Simulation summary

Formula & Space group & System & Method & Remark & Result \\
\hline
Mg5Ag5Zn2 & C2/m & neutral Ag vacancy (13-fold site), 36-atom cell, from the pure elements & DFT (PBEsol) & - & formation energy E$_{f}$ 0.99 eV \\
Y2Fe3Al & R-3m & neutral Y vacancy, 24-atom cell & HSE12 & - & average DOS within approximately ±0.4 eV of the Fermi level 0.477 states/eV per atom; near-E$_{F}$ spin polarization -19.61 %; largest local spin magnetic moment μ$_{spin}$ 3.254 Bohr magnetons \\
monoclinic Sc$_{6}$PtSe$_{5}$ & No. 12 & (010) surface plane, 5.7 Å film & hybrid DFT (HSE06) & - & calculated lowest direct bandgap 0.766 eV \\
LiInF$_{3}$ & - & (001) thin film, about 13 Å thick (on the ordered crystal's own axes), with Ga for the outermost In & DFT (PBEsol) & - & electron work function 5.46 eV \\
hexagonal Zr$_{6}$Al$_{2}$P & No. 189 & (10$\bar{1}$0) surface plane, 19.5 Å film & DFT (r2SCAN) & - & surface energy σ 2.00 J m⁻² \\
tetragonal GaAl$_{3}$N$_{4}$ & No. 115 & neutral aluminum vacancy defect (site 2 of 2), 32-atom cell & DFT (PBEsol) & - & total magnetization of the cell 1 Bohr magnetons; largest local spin magnetic moment μ$_{spin}$ 0.363 Bohr magnetons \\
tetragonal YZn$_{2}$Al$_{2}$ & No. 139 & aluminum-site gallium, 1 in 10 & HSEsol & - & average DOS within approximately ±0.4 eV of the Fermi level 0.218 states/eV per atom \\
hexagonal Hg$_{3}$AsS$_{4}$Cl & No. 186 & chlorine-site oxygen, 1 in 4 & DFT (PBEsol) & doubtful: it relaxed to a cell whose proportions differ from the given one's by over 8% & total magnetization of the cell 0.778 Bohr magnetons; largest local spin magnetic moment μ$_{spin}$ 0.090 Bohr magnetons \\
Nb13W3 & Amm2 & - & rev-vdW-DF2 & - & average DOS within approximately ±0.4 eV of the Fermi level 1.179 states/eV per atom \\
tetragonal Pt$_{5}$Ni$_{4}$Cu & No. 123 & (110) surface plane, 5.7 Å film & hybrid DFT (HSE06) & - & electron work function 4.82 eV \\
monoclinic Cd$_{3}$ZnSSe$_{3}$ & No. 6 & neutral selenium vacancy defect (site 1 of 3), 32-atom cell & DFT (PBEsol) & - & calculated widest band gap in the vicinity of the Fermi level 1.201 eV; calculated highest occupied to lowest unoccupied eigenvalue gap 1.201 eV \\
tetragonal Cs$_{3}$KNa$_{4}$Se$_{2}$Te$_{2}$ & No. 107 & - & PET-OMat-S (machine-learned potential) & - & formation energy from the elements -1.06 eV/atom \\